Computed values

Compound	Symmetry	Case	Method	Atomic volume [Å³/atom]
W2GaC	R3m	-	SOGGA11	13.6
Y3ScO6	R3	+1.6% uniaxial strain along [0001]	r²SCAN	13.9
AlGaS2Te	Cc	-	HSE	25.9
AgRbLi2Te2	P4mm, #99	-	ωB97X	30.0